The band of the Si-H stretch of SiH bonded to two Ge and Si (one mode per cell) at the reacting site after the step SiH4(g) → SiH3* + H* (at the two atoms of one dimer (bare Si and bare Si)) on clean Si0.25Ge0.75(001)-2×1 (cell area 2.5 nm²) was studied in r²SCAN+rVV10 (remark: the product may have lower forms), where its mean bond length ⟨r⟩ of the stretching bonds equals 1.493 Å and its longitudinal Cartesian force constant between the bonded atoms equals 16.1 eV/Å².
Within DFT-PBEsol, the band of the Si-O stretch of OH bonded to Si (mixed with the motion of the slab's own bonds; the higher in wavenumber of 2 such; one mode per cell) at the reacting site after the step O-H* + MoOCl4 → O-MoOCl3* + HCl on alpha-cristobalite SiO$_{2}$ (101) surface carrying 4.9 × 10¹⁴ single silanols/cm² (cell area 1.6 nm²) (remark: the product may have lower forms) is found to have a mean bond length ⟨r⟩ of the stretching bonds of 1.625 Å.
Within DFT-PBEsol, the band of the Si-N stretch of NH2 bonded to Si (mixed with the motion of the slab's own bonds; one mode per cell) at the reacting site after the step N-H* + HfCp(NMe2)3 → N-Hf(C5H5)(NMe2)2* + HNMe2 on β-phase Si$_{3}$N$_{4}$ (0001) surface with areal densities of 6.0 NH$_{2}$/nm² and 6.0 NH/nm² (cell area 1.5 nm²) (remark: the product may have lower forms) is found to have a mean bond length ⟨r⟩ of the stretching bonds of 1.726 Å.
Within DFT-PBEsol, the band of the Ge-O stretch of OH bonded to Ge (one mode per cell) at the reacting site after the step O-H* + Hf(NMe2)4 → O-Hf(NMe2)3* + HNMe2 on Ge(100)-(2×1):H,OH (one of each per dimer, OH at the same end of every dimer in a row) (cell area 1.3 nm²) (remark: the product may have lower forms) is found to have a mean bond length ⟨r⟩ of the stretching bonds of 1.785 Å.